Calculated properties

r2SCAN+U gives monoclinic Li4GaCr3O8 (P2/m) a crystallographic density Dx of 4.52 g/cc and a ΔE vs. competing phases of 12 meV per atom.
r²SCAN predicts that hexagonal HfPt3B2 (P6/mmm) has a crystallographic density Dx of 16.12 g/cc, a ΔE vs. competing phases of 432 meV per atom, an atomisation energy per atom of 6.30 eV/atom and a N(EF) of 0.65 per eV per atom.
r2SCAN+rVV10 gives Li4TlBr5 (I4/m) a crystallographic density Dx of 4.31 g/cc, a ΔE vs. competing phases of 83 meV per atom and an atomisation energy per atom of 3.12 eV/atom.
r²SCAN gives monoclinic Mn2TiVO6 (Pc) a crystallographic density Dx of 5.04 g/cc and an atomisation energy per atom of 5.84 eV/atom.